Calculated properties

Within r2SCAN, NiPd₅ in C2/m is found to have a net magnetic moment of 0.47 μB/atom.

Within PBEsol+SOC, CrPt₅P in P4/mmm (ferromagnetic (110) planes stacked antiferromagnetically) is found to have a net magnetic moment of 0.00 μB/atom.

SrGdF5 in P4/mmm was studied in PBEsol+SOC, where its net magnetic moment equals 0.99 μB/atom.

AgMn2GaSe4 in I-42m was studied in PBEsol (remark: not the ground state), where its net magnetic moment equals 1.25 μB/atom.

Within HLE16, CsInVCl6 in P312 (spins up-up-down-down) is found to have a net magnetic moment of 0.00 μB/atom.

Within SCAN+rVV10, Rb₂NaSmCl₆ in Fm-3m is found to have a net magnetic moment of 0.50 μB/atom.

FePd₃Au in Cmcm (at the lattice parameters of FePd₃Cu) was studied in r2SCAN+rVV10, where its net magnetic moment equals 0.83 μB/atom.

Within PBEsol, Co2InGe in Fm-3m is found to have a net magnetic moment of 0.33 μB/atom.